DFT results

Q: What does rVV10 give for LuY4 (space group I4/m)?
A: The density of states within about 0.2 eV of the Fermi energy is 1.623 states/eV per atom.

Task: estimate the HLE17 result for TlInSeCl6 (space group I-4) (-2.4% uniaxial strain along [001]).
Answer: computed direct gap E_g,dir 2.469 eV

Task: estimate the DFT-HSE06 result for MgTlBiCl6 (space group P312) (biaxially strained by +2.4% in the (11-20) plane, cell otherwise fixed).
Answer: computed energy gap 4.64 eV

Q: What does BEEF-vdW give for In5SnBiSb2Te (space group P1)?
A: The formation energy per atom is -0.09 eV atom⁻¹.